Calculated properties

GeHf3Si2N8 (space group Pm, no. 6) by PET-OMat-S (machine-learned potential) -> ω_max(Γ) of the simulation cell 936.4 cm^-1